AlBPN in R3m | r2SCAN+rVV10 | net magnetization 0.00 μB per atom
HgV2O6 in Pbcn | DD-RSH-CAM with spin-orbit coupling | calculated energy gap 4.03 eV
ScHfInN in P-3m1 | GGA-PBEsol | ρ_calc 8.82 g/cm3 | DOS(EF) 0.54 per eV per atom
SnMoO4 in Pnna, (101) surface | r²SCAN | ionization potential (IP) 5.78 eV
2H delafossite copper aluminum oxide, temperature: 300 | r²SCAN | maximum directional lattice thermal conductivity at room temperature from the Boltzmann transport equation with r2SCAN 78.23 W/m·K | r2SCAN-BTE orientationally averaged lattice thermal conductivity at room temperature in the isotopically pure limit 64.07 W/m·K | four-phonon scattering fraction for heat-carrying modes at room temperature from the Boltzmann transport equation with r2SCAN 8.0 % | κ-weighted median phonon MFP (r2SCAN, BTE, 300 K) 73.5 nm | lattice thermal conductivity along the a axis at room temperature from the Boltzmann transport equation with r2SCAN 55.49 W/m·K | κph(300 K) parallel to b from the Peierls–Boltzmann equation at the r²SCAN level 55.49 W/m·K [experiment: CuAlO2 (delafossite, R-3m): thermal conductivity 3.5 W/(m K) (298 K, bulk material)]
Sc2Pt3Zn14 in R-3m, NM calculation | r²SCAN | formation energy from the elements -0.43 eV per atom
3R-LaCuO2 | HSEsol | formation energy from the elements -2.46 eV per atom
Re3Ru2OsB9 in R3m | r²SCAN | formation energy from the elements -0.34 eV per atom
Sc2GeSe in R-3m | r²SCAN | K0 80 GPa
NaCuMgSiS4 in Pc | r2SCAN, for one domain at 0 K | unsigned longitudinal piezoelectric modulus d in the c direction 11.0 pC/N
FeIrSb5Te in C2/m | r²SCAN | K0 96 GPa
Er2BiThO4 in P4/mmm | r²SCAN | mean atomic volume 17.8 Å3/atom
WMoB8 in P-6m2 | r²SCAN | ρ_calc 7.38 g/cm3 | E_hull (compound itself excluded from the hull) 8 meV/atom | cohesive energy Ec 6.56 eV per atom | DOS(EF) 0.10 per eV per atom
Na4CdP2 in Cc, carriers: electrons | HSE06 with spin-orbit coupling where it matters, over all directions | effective mass of electrons 0.13 m0
MoRhSi2 in P21 | r²SCAN | ρ_calc 7.71 g/cm3 | E_hull (compound itself excluded from the hull) 113 meV/atom | cohesive energy Ec 5.61 eV per atom | DOS(EF) 0.66 per eV per atom
Dy6Ga3Sn7 in P-6, (10-10) surface | r²SCAN | specific surface energy 0.82 J/m2
lithium aluminum selenide in P-4m2 | G₀W₀@r2SCAN (with r2SCAN's spin-orbit coupling added) | calculated G0W0+SOC direct band gap 4.15 eV | calculated G₀W₀+SOC gap difference Eg(direct) − Eg(fundamental) 0.00 eV
NbTeOF7 in Cm | r2SCAN+rVV10 | ρ_calc 3.96 g/cm3 | E_hull (compound itself excluded from the hull) 31 meV/atom | cohesive energy Ec 4.58 eV per atom
filled skutterudite LaFe4P12 | r²SCAN | root mean square Fermi velocity 1.71 10⁵ m/s
Ir4ZnGa2Ge3 in P21212, (1 0 2) slab | r²SCAN | specific surface energy 1.49 J/m2
γ-CoV2O6 in P-1 | r2SCAN+U | formation energy from the elements -2.12 eV per atom
Ba7Bi8O24 in R32 | r²SCAN | smallest eigenvalue of the plasma frequency tensor 2.63 eV | ratio of the second-largest to the largest principal plasma energy 1 | fraction of incident solar radiation absorbed by a flat surface 66 % | visible light transmittance of a film 10 nm thick 86 % | −ε1/ε2 at 633 nm 0.00 | reflectivity at 633 nm 6 %
CsAlSi7Te12 in P1 | GGA-PBEsol | formation energy from the elements -0.14 eV per atom
Li2Ti4O9 in P-3c1 | Meep, on r2SCAN with the gap of HSE06 | efficiency of one zone of a flat lens at a wavelength of 365 nm 83 %